Computed values

GGA-PBEsol gives ZnPb3Se4 (space group Pm-3m) a shear modulus (Hill average) of 27.58 GPa, a Young's modulus (Hill average) of 71.06 GPa, a highest zone-centre vibration of the computed cell of 118.3 cm⁻¹, a Poisson's ratio (Hill average) of 0.288, a longitudinal speed of sound in a polycrystal of 3.420 km/s and a transverse speed of sound in a polycrystal of 1.865 km/s. PET-MAD-S 1.6 (machine-learned potential) predicts that LaZnSi (space group I41md) has a shear modulus (Hill average) of 35.00 GPa, a Young's modulus (Hill average) of 87.87 GPa, an elastic constant C11 of 104.3 GPa, an elastic constant C12 of 39.75 GPa, an elastic constant C13 of 32.70 GPa and an elastic constant C33 of 120.2 GPa. PET-OMat-S (machine-learned potential) gives MnTi2S4 (space group C2/m) a shear modulus (Hill average) of 41.79 GPa, a Young's modulus (Hill average) of 102.6 GPa, a Poisson's ratio (Hill average) of 0.227, a longitudinal speed of sound in a polycrystal of 5.537 km/s, a transverse speed of sound in a polycrystal of 3.290 km/s and an elastic Debye temperature of 420.7 K. GGA-PBEsol predicts that Cs2PdH4 (space group I4/mmm) has a shear modulus (Hill average) of 5.05 GPa, a Young's modulus (Hill average) of 13.37 GPa, an elastic constant C11 of 16.06 GPa, an elastic constant C12 of 9.76 GPa, an elastic constant C13 of 9.62 GPa and an elastic constant C33 of 25.44 GPa. PET-OMAD-S (machine-learned potential) predicts that Ag4SiGeSe2Te4 (space group Cm) has a shear modulus (Hill average) of 12.36 GPa, a Young's modulus (Hill average) of 34.05 GPa, a highest zone-centre vibration of the computed cell of 364.8 cm⁻¹, an energy of mixing from Ag2GeSeTe2 and Ag2SiSeTe2 in the Cmc21 structure of -1.351 meV/atom, a Poisson's ratio (Hill average) of 0.377 and a longitudinal speed of sound in a polycrystal of 3.245 km/s. PET-OMAD-S (machine-learned potential) predicts that ordered Ti0.5Zr1.5Pd (space group P4mm) has a shear modulus (Hill average) of 30.87 GPa, a Young's modulus (Hill average) of 85.62 GPa, an elastic constant C11 of 174.2 GPa, an elastic constant C12 of 80.90 GPa, an elastic constant C13 of 122.8 GPa and an elastic constant C33 of 131.5 GPa. HSE06 hybrid DFT predicts that Ba2SiTe4 (space group P21/m) has a shear modulus (Hill average) of 9.62 GPa, a Young's modulus (Hill average) of 25.17 GPa, a Poisson's ratio (Hill average) of 0.308, a longitudinal speed of sound in a polycrystal of 2.616 km/s, a transverse speed of sound in a polycrystal of 1.377 km/s and an elastic Debye temperature of 136.3 K. SevenNet-l3i5 (machine-learned potential) predicts that VPd (space group P4/mmm) has a shear modulus (Hill average) of 48.84 GPa, a Young's modulus (Hill average) of 135.2 GPa, an elastic constant C11 of 327.3 GPa, an elastic constant C12 of 95.19 GPa, an elastic constant C13 of 151.3 GPa and an elastic constant C33 of 302.3 GPa. MACE-MPA-0 (machine-learned potential) gives CdS (space group P42/mnm) a shear modulus (Hill average) of 14.22 GPa, a Young's modulus (Hill average) of 38.95 GPa, an elastic constant C11 of 63.02 GPa, an elastic constant C12 of 38.58 GPa, an elastic constant C13 of 42.49 GPa and an elastic constant C33 of 81.15 GPa. Experimentally, CdS (hexagonal, P63mc) has a shear modulus of 15 GPa (polycrystal, 293 K) and a Young's modulus of 42 GPa (293 K, polycrystal average from single-crystal data). PET-OMat-S (machine-learned potential) gives Pt5NiCu6 (space group Immm) a shear modulus (Hill average) of 56.36 GPa, a Young's modulus (Hill average) of 153.4 GPa, a Poisson's ratio (Hill average) of 0.361, a longitudinal speed of sound in a polycrystal of 4.218 km/s, a transverse speed of sound in a polycrystal of 1.966 km/s and an elastic Debye temperature of 277.3 K. MACE-MPA-0 (machine-learned potential) predicts that VTaNbC3 (space group I4mm) has a shear modulus (Hill average) of 190.9 GPa, a Young's modulus (Hill average) of 477.0 GPa, an elastic constant C11 of 585.8 GPa, an elastic constant C12 of 254.1 GPa, an elastic constant C13 of 141.7 GPa and an elastic constant C33 of 612.1 GPa. PET-OMat-S (machine-learned potential) gives SrCa2N2 (space group P-3m1) a shear modulus (Hill average) of 28.28 GPa, a Young's modulus (Hill average) of 73.64 GPa, an elastic constant C11 of 117.6 GPa, an elastic constant C12 of 44.00 GPa, an elastic constant C13 of 48.60 GPa and an elastic constant C33 of 64.40 GPa. GGA-PBEsol predicts that Fr2VOF5 (space group I4mm) has a shear modulus (Hill average) of 5.74 GPa, a Young's modulus (Hill average) of 15.41 GPa, an elastic constant C11 of 24.29 GPa, an elastic constant C12 of 12.64 GPa and an elastic constant C13 of 12.67 GPa. MACE-MPA-0 (machine-learned potential) gives LaYLu2O6 (space group Pmn21) a shear modulus (Hill average) of 69.82 GPa, a Young's modulus (Hill average) of 180.4 GPa, a highest zone-centre vibration of the computed cell of 609.2 cm⁻¹, an energy of mixing from LaLuO3 and YLuO3 in the Pnma structure of 1.900 meV/atom, a Poisson's ratio (Hill average) of 0.292 and a longitudinal speed of sound in a polycrystal of 5.478 km/s. MACE-MPA-0 (machine-learned potential) predicts that CsKNa2Se2 (space group P21/m) has a shear modulus (Hill average) of 10.59 GPa, a Young's modulus (Hill average) of 27.07 GPa, a highest zone-centre vibration of the computed cell of 197.3 cm⁻¹, a Poisson's ratio (Hill average) of 0.278, a longitudinal speed of sound in a polycrystal of 3.271 km/s and a transverse speed of sound in a polycrystal of 1.814 km/s. PET-MAD-S 1.6 (machine-learned potential) gives Cs2Rb2OAt2 (space group I4/mmm) a shear modulus (Hill average) of 6.11 GPa, a Young's modulus (Hill average) of 15.02 GPa, an elastic constant C11 of 20.01 GPa, an elastic constant C12 of 3.79 GPa, an elastic constant C13 of 4.16 GPa and an elastic constant C33 of 18.73 GPa. MACE-MPA-0 (machine-learned potential) gives Ba3Sr2CaO6 (space group C2) a shear modulus (Hill average) of 36.26 GPa, a Young's modulus (Hill average) of 92.31 GPa, a highest zone-centre vibration of the computed cell of 391.4 cm⁻¹, an energy of mixing from Sr5CaO6 and Ba5CaO6 in the C2/m structure of 16.66 meV/atom, a Poisson's ratio (Hill average) of 0.273 and a longitudinal speed of sound in a polycrystal of 4.716 km/s. PET-OMAD-S (machine-learned potential) gives Pd7CuAu (space group Cm) a shear modulus (Hill average) of 45.41 GPa, a Young's modulus (Hill average) of 126.1 GPa, a highest zone-centre vibration of the computed cell of 209.2 cm⁻¹, an energy of mixing from Pd7Cu2 and Pd7Au2 in the C2/m structure of 0.759 meV/atom, a Poisson's ratio (Hill average) of 0.389 and a longitudinal speed of sound in a polycrystal of 4.410 km/s. SevenNet-l3i5 (machine-learned potential) gives Rh7Co2 (space group P-31m) (remark: not the ground state) a shear modulus (Hill average) of 96.99 GPa, a Young's modulus (Hill average) of 252.7 GPa, an elastic constant C11 of 378.8 GPa, an elastic constant C12 of 154.1 GPa, an elastic constant C13 of 114.4 GPa and an elastic constant C33 of 399.4 GPa. HSE06 hybrid DFT gives Au3Al3Se5S (space group Cm) a shear modulus (Hill average) of 25.02 GPa, a Young's modulus (Hill average) of 67.10 GPa, an energy of mixing from AuAlS2 and AuAlSe2 in the R-3m structure of 7.129 meV/atom, a Poisson's ratio (Hill average) of 0.341, a longitudinal speed of sound in a polycrystal of 3.905 km/s and a transverse speed of sound in a polycrystal of 1.919 km/s. SevenNet-l3i5 (machine-learned potential) gives ZrTi5Ga2C2 (space group Amm2) a shear modulus (Hill average) of 50.94 GPa, a Young's modulus (Hill average) of 133.4 GPa, a highest zone-centre vibration of the computed cell of 572.6 cm⁻¹, an energy of mixing from Ti3GaC and Zr3GaC in the Cmcm structure of -0.159 meV/atom, a Poisson's ratio (Hill average) of 0.310 and a longitudinal speed of sound in a polycrystal of 5.780 km/s. MACE-MPA-0 (machine-learned potential) predicts that ordered Ge1.5Si1.5N4 (space group Cc) has a shear modulus (Hill average) of 100.8 GPa, a Young's modulus (Hill average) of 255.6 GPa, a Poisson's ratio (Hill average) of 0.268, a Vickers hardness (empirical estimate) of 15.22 GPa, a longitudinal speed of sound in a polycrystal of 8.701 km/s and a transverse speed of sound in a polycrystal of 4.901 km/s. SevenNet-0 (machine-learned potential) gives Ba3RuFe2O9 (space group P-3m1) a shear modulus (Hill average) of 41.18 GPa, a Young's modulus (Hill average) of 110.1 GPa, an elastic constant C11 of 198.8 GPa, an elastic constant C12 of 81.23 GPa, an elastic constant C13 of 60.08 GPa and an elastic constant C33 of 212.0 GPa. r2SCAN meta-GGA gives K3RbLi4Te4 (space group I4mm) a shear modulus (Hill average) of 12.15 GPa, a Young's modulus (Hill average) of 30.44 GPa, an energy of mixing from RbLiTe and KLiTe in the P4/nmm structure of 2.534 meV/atom, a Poisson's ratio (Hill average) of 0.252, a longitudinal speed of sound in a polycrystal of 3.317 km/s and a transverse speed of sound in a polycrystal of 1.909 km/s.